r2SCAN meta-GGA predicts that NiPdSn8 [C222] has an E_form of -0.08 eV per atom.